Calculated properties

Compound  Space group  Case  Method  Remark  Result
orthorhombic RuCo$_{7}$  #38  +1% uniaxial strain parallel to [010]  PBE  -  longest distance from Ru to its first shell of neighbours 2.566 Å; mean transverse strain -0.212 %
orthorhombic W$_{3}$MoRu$_{2}$  #38  at a pressure of 16 GPa  PBEsol  -  longest distance from Ru to its first shell of neighbours 2.793 Å; change in volume -4.537 %
orthorhombic GeRuSe$_{4}$  #65  at a pressure of 1 GPa  PBE  -  longest distance from Ru to its first shell of neighbours 2.496 Å; change in volume -1.507 %
monoclinic Sr$_{2}$ZrRuO$_{6}$  #12  +1.5% uniaxial strain parallel to [100]  PBEsol  -  longest distance from Ru to its first shell of neighbours 1.981 Å; mean transverse strain -0.463 %
WRuO4  Cmmm  -2.4% biaxial strain in the (001) plane  PBE  -  longest distance from Ru to its first shell of neighbours 2.028 Å; strain normal to the (001) plane 3.315 %
NbRu2IrO8  Cmm2  +1% uniaxial strain along [001]  LDA  -  longest distance from Ru to its first shell of neighbours 2.040 Å; mean transverse strain -0.408 %
SrHfRu2Ge2  Pmn21  +2% uniaxial strain along [010]  PBE  doubtful  longest distance from Ru to its first shell of neighbours 3.194 Å
orthorhombic Ru$_{5}$Rh  #25  +3% uniaxial strain parallel to [100]  PBE  -  longest distance from Ru to its first shell of neighbours 2.804 Å; mean transverse strain -0.681 %
orthorhombic RuNbO$_{4}$  #65  -2.4% uniaxial strain parallel to [010]  PBEsol  -  longest distance from Ru to its first shell of neighbours 1.998 Å; mean transverse strain 0.424 %
orthorhombic GdLaRu$_{4}$Si$_{4}$  #65  biaxially strained by +0.5% in the (010) plane  PBEsol  -  longest distance from Ru to its first shell of neighbours 2.379 Å; strain normal to the (010) plane -0.426 %
monoclinic Ru$_{2}$Cl$_{3}$Br$_{3}$  #6  biaxially strained by +0.5% in the (001) plane  PBE+D3(BJ)  -  longest distance from Ru to its first shell of neighbours 2.498 Å; strain normal to the (001) plane -0.312 %
marcasite RuP$_{2}$  -  biaxially strained by +3% in the (100) plane  PBEsol  -  longest distance from Ru to its first shell of neighbours 2.383 Å; strain normal to the (100) plane -1.897 %